Calculated properties

RPBE on rescaled r²SCAN geometries predicts that an unsupported (110) film with a thickness of 0.64 nm, made of cubic Ir-Al compound IrAl [Pm-3m] (3 atomic layers thick, top surface covered by an ordered chlorine overlayer at 7.9 atoms nm⁻², T = 300 K, current ∥ [1-10]) (remark: not checked against measurements; the adsorbed atoms are so close that they probably repel and overlap) has a ballistic Landauer conductance per unit width at μ − EF = -0.2 eV of 3.69 G₀/nm, a ballistic Landauer conductance per unit width at μ − EF = -0.1 eV of 3.71 G₀/nm, a ballistic Landauer conductance per unit width at μ − EF = +0.1 eV of 3.06 G₀/nm and a ballistic Landauer conductance per unit width at μ − EF = +0.2 eV of 2.88 G₀/nm.
r²SCAN+rVV10 gives Cr-doped tetragonal (P42/nmc) Hf₀.₅Zr₀.₅O₂ with Cr on 18.8% of cation sites and compensating vacancies on 4.69% of O sites (fully relaxed, single Hf₁₃Zr₁₃Cr₆O₆₁ SQS) (remark: the tetragonal cell is distorted, and is tetragonal only on average) a volume per cation of 32.85 Å^3 and a total spin magnetic moment per cell, from a ferromagnetic starting configuration of 18 μB.
scalar-relativistic r²SCAN predicts that a neutral H atom interacting with a neutral Mg atom in vacuum (lowest electronic state found, positive when Mg carries the partial positive charge) has a μ(R = 0.6 Å) of -0.48 D, a μ(R = 0.7 Å) of -0.46 D, a μ(R = 0.8 Å) of -0.40 D, a μ(R = 0.9 Å) of -0.31 D, a μ(R = 1 Å) of -0.19 D and a μ(R = 1.1 Å) of -0.04 D.
PBE0-D3(BJ)//ωB97X-D3(BJ) predicts that gaseous Ir(hfac)(CO) (name: carbonyl(hexafluoroacetylacetonato)iridium) (remark: not checked against measurements) has a first vertical ionization energy of 8.44 eV, an ionization energy (adiabatic) of 8.31 eV, a vertical EA of 2.13 eV, an adiabatic electron affinity EA_ad of 2.45 eV and a vertical detachment energy of the anion of 3.01 eV.
HSE06-D3//r²SCAN+rVV10 gives Cl2 adsorbed on amorphous Al2O3 with 7.2 OH per nm² (coverage 0.90 per nm², intact) (remark: not checked against measurements; one small patch, and a learned potential made the glass; the surface is metastable, as it has a lower form) an adsorption energy, defined as E(adsorbate/surface) − E(surface) − E(free adsorbate) of -0.57 eV.
ωB97M-V//r²SCAN+rVV10 gives the reaction NH2* + butanal → N=C4H8* + H2O on AlN(0001), with NH2 on three in four of the top Al atoms and NH3 on the rest (1.00 nm² cell) (remark: not checked against measurements; other bonds change too; the polar slab has an unscreened field) a ΔEr for forming the adsorbed products from the non-interacting reactants of -0.13 eV, an energy of the separated products relative to the separated reactants of 0.13 eV and a gaseous product desorption energy of 0.26 eV.
HSE06 predicts that Ru on Al's site in AlSb [F-43m] (remark: spin-orbit coupling matters here, and is left out; less sure for a partly filled d or f shell; a charge may not be stable) has an acceptor ionization energy (-1/0) of 1.08 eV, a trap depth Ec − Et (-1/0) of 0.68 eV, a trap level Et − Ev (-2/-1) of 1.17 eV and a trap depth Ec − Et (-2/-1) of 0.59 eV.
vdW-DF2 predicts that H₂O adsorbed on W(110)-(2×1)-O with 0.5 ML O in threefold hollows (undissociated, 0.88 molecules/nm²) has a shortest bond from adsorbate O to surface W of 2.44 angstrom.